When the dissociation of adsorbed Ru(CH₂CHCHCH₂)(CO)₃ to adsorbed Ru(CH₂CHCHCH₂)(CO)₂ and CO on the Ru(0001) surface with NH preadsorbed at a coverage of 7.5 nm⁻² (A = 1.59 nm²) is calculated with r2SCAN+rVV10//rev-vdW-DF2 (remark: the same calculation in rev-vdW-DF2 missed its lab check on clean surfaces' barriers; the layer has a lower arrangement that the search missed; it binds differently on the clean surface), the ETS(covered) − ETS(clean), both relative to the gas phase is 0.89 eV.